Formula; Case; Method; Remark; Log10 of the Eyring rate per bond in s⁻¹ (80 °C, 1 mol/L of preassociated etchant)
HCl attack on a MoO₂(OH)-OMoO₂OH cluster representing MoO₃ with Mo–O bond rupture in aqueous medium; 1 M pre-complexed etchant, +3 explicit H2O, new metal-ligand bond forms first; PBE0-D3(BJ)/SMD//B3LYP-D4; "this method missed its lab check; the change with temperature is unreliable; the metal has fewer neighbors than in many solids, so may react far more easily than its film; the metal may hold too few waters; ωB97M-V's barriers on metals are below measured ones; forms with a further bridge, which can be much lower, were left out"; 6.2